DFT results

Calculations on the tetragonal As2Co2Sr(101) surface in I4/mmm, No. 139 (t_film = 7.5 Å) with DFT (PBE) yield an electron work function of 3.97 eV. Calculations on orthorhombic GeHf2O16SiTi4 in I222, No. 23 with MACE-MPA-0 (machine-learned potential) yield a formation energy from the elements of -3.07 eV atom⁻¹. Calculations on the rhombohedral CNZr2(11-20) surface in R-3m, No. 166 (t_film = 9.9 Å) with WC yield a density of states within about 0.2 eV of the Fermi energy of 0.408 states/eV per atom. Calculations on orthorhombic Nb2O5 in Cmcm, No. 63 with SevenNet-0 (machine-learned potential) yield a formation energy from the elements of -2.52 eV atom⁻¹. In experiments on Nb2O5 (high-temperature form, P2/m), the formation enthalpy is -454 kcal/mol, or -2.812 eV/atom (298 K).